Computed values

crystal; space group; method; result
Tl₂PtNp₃O₁₂; No. 166; r2SCAN; V/N 17 Å^3/atom
CsAgS; No. 63; r2SCAN + SOC; "energy separation of the spin-split valence bands 0.00 meV; α (VB spin splitting) 0.00 eV Å; CB spin splitting 0.00 meV; linear spin-splitting coefficient of the conduction band 0.00 eV Å"